DFT results

HSE06 predicts that a C vacancy near the interface of nitrided SiO2 on the polar faces of 4H-SiC (5.8 Å into the 4H-SiC from interface 2, the C face, (000-1), of 4H-SiC against nitrided SiO2, at a site bonded to 4 Si) (remark: one site in one model; this method missed its lab check) has a vertical +2 → +1 trap level referenced to the VBM of 4H-SiC of 2.05 eV, an E_relax after vertical transition (+2 → +1) of 0.51 eV, a vertical +1 → +2 trap level referenced to the VBM of 4H-SiC of 0.88 eV, an E_relax after vertical transition (+1 → +2) of 0.66 eV and a total mass-weighted displacement, +2/+1 of 2.1 amu^½ Å.